First-principles data

BEEF-vdW predicts that BaRe$_{2}$Os$_{4}$B$_{2}$ (space group I4/mmm, No. 139) has an average volume per atom of 16.8 Å3/atom. HSE06 gives CuHg$_{3}$GaTe$_{5}$ (space group C222$_{1}$, No. 20) a theoretical electronic band gap of 0.44 eV. r²SCANh, of the electrons alone, at long wavelengths predicts that orthorhombic zinc tantalate has a Δn of 0.058 and an optical index n of 2.181. HSE06+D3 gives GeSbTe$_{3}$ (space group R$\bar{3}$, No. 148) a theoretical electronic band gap of 0.38 eV. PBEsol gives Hf$_{4}$Ta$_{5}$C$_{6}$ (space group Cm, No. 8) a density ρ of 14.10 g/cc, a formation energy with respect to competing phases of 13 meV per atom and a density of states at the Fermi level of 0.21 per eV per atom. r2SCAN gives Sc$_{2}$GeTe$_{3}$Se (space group R3m, No. 160) a total magnetic moment per atom of 0.00 μB/atom. r2SCAN predicts that KBiTi$_{2}$O$_{6}$ (space group I4mm, No. 107) has a density ρ of 5.61 g/cc and a cohesive energy E$_{c}$ of 5.61 eV/atom. Experiment gives K0.5Bi0.5TiO3 (alloy, tetragonal, P4mm) a density of 5.77 g/cm³ (ceramic, 298 K, X-ray density, powder XRD Rietveld). r2SCAN gives BaMg(TeO$_{3}$)$_{2}$ (space group Pnma, No. 62) a theoretical smallest valence-to-conduction band separation at the same k-point of 3.87 eV. r²SCAN, with independent particles gives Re$_{3}$ON (space group P6$_{3}$mc, No. 186) a k (film, λ = 365 nm) of 2.32 and a film refractive index at 365 nm of 3.71. r²SCAN+rVV10 gives the (0001) AsP surface (space group R3m, No. 160) a surface energy σ of 0.27 J/m2. r2SCAN gives BiSc$_{6}$Se$_{5}$ (space group C2/m, No. 12) a density ρ of 5.63 g/cc, a formation energy with respect to competing phases of 54 meV per atom, a cohesive energy E$_{c}$ of 4.87 eV/atom and a density of states at the Fermi level of 0.54 per eV per atom. r2SCAN predicts that CrB-type VB (space group Cmcm) has a rigidity modulus of 247 GPa and a Young's modulus of elasticity of 577 GPa.